DFT-r2SCAN predicts that the (101) surface of KO3 (space group I4/mcm) (ending in O over O and K2O2, from the bulk band edges) has an ionization potential of 5.50 eV.
r2SCAN with HSE06 band edges gives N on Al's site in Ga3AlN4 (space group Pm) (in the growth that favours it most) a formation energy with Fermi level in mid gap of 8.93 eV.
r2SCAN with HSE06 band edges predicts that O on the F site ($\mathrm{O_{F}}$) in Na$_{3}$Ag$_{3}$W$_{2}$O$_{6}$F$_{6}$ (space group R$\bar{3}$) (in equilibrium with the phases into which the crystal would decompose) (remark: further charges may be stable) has a formation energy with Fermi level at valence band top (charge 0) of 1.10 eV and a formation energy with Fermi level at valence band top (charge -1) of 2.38 eV.
DFT-HSE06 gives an interstitial Ru atom ($\mathrm{Ru_{i}}$) in 2H-tungsten diselenide a transition level above valence band (+2/+1) of 0.30 eV, a transition level below conduction band (+2/+1) of 1.22 eV, a transition level above valence band (+1/0) of 0.67 eV, a transition level below conduction band (+1/0) of 0.85 eV, a transition level above valence band (0/-1) of 1.14 eV and a transition level below conduction band (0/-1) of 0.38 eV.